First-principles data

r2SCAN+U gives Mn5SiO12 (space group C2/m) (remark: the magnetic order is undecided) a magnetic moment of 0.2 μ_B/atom.
r2SCAN predicts that NaAgCuAuS2 (space group I-4m2) has a mass density of 6.44 g/cm^3, a signed distance to the hull of all other phases (positive above) of 20 meV atom⁻¹ and a cohesive energy of 3.35 eV per atom.
PBEsol predicts that the (110) face of V4AlC4 (space group I4/m) has a work function of 4.4 eV.
r2SCAN+rVV10 gives ScGeS3 (space group R-3) a calculated bandgap energy of 1.4 eV.
r2SCAN+rVV10 gives CsBa2Au2Bi (space group P-3m1) a mass density of 7.97 g/cm^3, a signed distance to the hull of all other phases (positive above) of 105 meV atom⁻¹, a cohesive energy of 3.31 eV per atom and a density of states at the Fermi level of 0.02 per eV per atom.
r2SCAN predicts that VCuSi (space group P21/c) has a ΔEf of -0.3 eV per atom.
r2SCAN predicts that Ga2N (space group P21212) has a mass density of 6.05 g/cm^3, a signed distance to the hull of all other phases (positive above) of 49 meV atom⁻¹, a cohesive energy of 3.88 eV per atom and a density of states at the Fermi level of 0.08 per eV per atom.
r2SCAN+rVV10 predicts that In2SiTe6 (space group Cm) has a magnetic moment of 0.0 μ_B/atom.